DFT results

Calculations on TmZnSn (P63/mmc) with PBEsol yield an average DOS within approximately ±0.2 eV of the Fermi level of 2.916 states/eV per atom, a spin polarisation in the vicinity of the Fermi level of -89.93 % and a maximum spin magnetic moment on a single atom of 1.269 μ_B.